Calculated properties

| Compound | Symmetry | System | Theory | Remark | Result |
|---|---|---|---|---|---|
| 4H-silicon carbide | P63mc | complex formed by B on the Si site and vanadium on the Si site, ground-state configuration in each charge state | DFT-HSE06 | not checked against measurements | lowest principal elastic dipole moment at charge 0 (positive sign: defect expands the lattice) -8.3 eV; second-largest principal component of the elastic dipole tensor for charge state 0 (positive if the defect expands the lattice) -6.9 eV; highest principal component of the elastic dipole tensor, P_max (charge state 0, positive for expansion of the host) -5.8 eV |
| sapphire (aluminum oxide) | - | Hf–Mg defect pair (Hf(Al)–Mg(Al)), ground-state configuration in each charge state | HSEsol | not checked against measurements | lowest principal elastic dipole moment at charge 0 (positive sign: defect expands the lattice) 20.2 eV; second-largest principal component of the elastic dipole tensor for charge state 0 (positive if the defect expands the lattice) 23.2 eV; highest principal component of the elastic dipole tensor, P_max (charge state 0, positive for expansion of the host) 25.0 eV |
| ferroelectric orthorhombic hafnia | - | N–Sr defect pair (N(O)–Sr(Hf)), ground-state configuration in each charge state | DD-r²SCAN | the supercell may bias an open shell's anisotropy; not checked against measurements | lowest principal elastic dipole moment at charge 0 (positive sign: defect expands the lattice) 18.6 eV; second-largest principal component of the elastic dipole tensor for charge state 0 (positive if the defect expands the lattice) 22.2 eV; highest principal component of the elastic dipole tensor, P_max (charge state 0, positive for expansion of the host) 28.7 eV |
| gallium(III) nitride | - | Li–H defect pair (Li(Ga)–H(i)), ground-state configuration in each charge state | HSEsol | not checked against measurements | algebraically smallest eigenvalue of Pij, the elastic dipole tensor, in the +1 charge state with EF at the valence-band edge (positive if the crystal expands) 6.4 eV; elastic dipole tensor, middle principal component, q = +1, EF at VBM, positive if the defect expands the lattice 7.4 eV; most positive principal value of the elastic dipole tensor for charge state +1, Fermi level pinned at the VBM (positive for an expansive defect) 8.4 eV |